DFT results

According to harmonic transition-state theory on RPBE//rev-vdW-DF2, on Rh(211), the step Rh(cyclo-CH₂CHCHCHCHCH)(a) → Rh(a) + cyclo-CH₂CHCHCHCHCH(a) has a log10 of the forward rate constant in s⁻¹ at 200 °C of 6.4, a log10 of the forward rate constant in s⁻¹ at 300 °C of 7.5, a log10 of the forward rate constant in s⁻¹ at 400 °C of 8.3 and a log10 of the reverse rate coefficient in s⁻¹ per surface site at 300 °C, for unit coverages of the reacting species of 8.2.